DFT results

LiSbO2 (P4mm, No. 99)
functional: GGA-PBE
remark: doubtful: it includes the strain energy of another functional's geometry
energy of formation: -1.45 eV/atom

SnCd2MgO4 (P3m1, No. 156), lattice fixed to that of MgCd2ZnO4
functional: r²SCAN
density of states within about 0.2 eV of the Fermi level: 0.094 states/eV per atom